In$_2$S$_4$Zn in Fd$\bar{3}$m, on the lattice of NiIn2S4 | PET-OMat-S (machine-learned potential) | isotropic aggregate V$_P$: 5.111 km s⁻¹ | polycrystalline transverse sound velocity: 2.518 km s⁻¹ | Debye temperature (elastic): 305.5 K